First-principles data

compound & symmetry & case & functional & remark & ²⁷Al quadrupolar coupling constant [MHz] & net unpaired spin inside the atomic Voronoi polyhedron [electrons] \\
\hline
2H-aluminum nitride & - & nearest-neighbor Ca$_{Al}$–Mg$_{Al}$ pair, charge +1, spin 3/2, about Cs symmetry, nucleus: Al with 4 N at 1.85 to 1.95 Å, 4.08 Å from the atom with the most spin, mean of 2 alike & r2SCAN on HSE06 geometries & a state with opposed spins is lower; the ground state is unsure & 10.3 & -0.003 \\
alpha-Al2O3 & R-3c & interstitial Ru, charge -1, spin 1/2, about C1 symmetry, nucleus: Al with 6 O at 1.80 to 1.99 Å, 4.55 Å from the atom with the most spin & PBEsol on HSE06 geometries & this charge is never the stable one & -4.74 & 0.009 \\